Computed values

crystal & symmetry & case & functional & result \\
\hline
Mg2CdZnO4 & P3m1 & neutral Zn vacancy, 32-atom cell & r²SCAN & net spin moment of the cell 2 μB; largest spin moment on one atom 0.471 μB \\
C$_{5}$Hf$_{4}$Zr & R-3m, no. 166 & - & PET-OMat-S (machine-learned potential) & bulk modulus 231 GPa \\
CN$_{2}$Ti$_{2}$V (10-10) & P-3m1, no. 164 & 7.8 Å thick film & PET-OMAD-S (machine-learned potential) & surface energy 3.08 J/m² \\
CuPt-ordered GaInP$_{2}$ & R3m, no. 160 & - & r²SCAN & lattice constant a 4.013 Å; lattice constant c 19.75 Å \\
Pa$_{3}$Sb$_{4}$ & I-43d, no. 220 & Zr substituting for Pa, 16.7% Zr doping & WC & density of states within about 0.4 eV of the Fermi level 2.080 states/eV per atom \\
Hf2TiC3 & Immm & - & WC & density of states within about 0.2 eV of the Fermi level 0.146 states/eV per atom \\
SSeZn$_{2}$ (11-20) & P3m1, no. 156 & 7.7 Å thick film & LDA & surface energy 0.53 J/m² \\
MoN$_{2}$Zr (11-20) & P-6m2, no. 187 & 7.5 Å thick film & rev-vdW-DF2 & density of states within about 0.2 eV of the Fermi level 0.732 states/eV per atom \\